{"compound": "CuHf2Ge2Se6", "space_group": "Pmn21", "method": "r²SCAN+D4", "volume [Å³ per atom]": 23.8}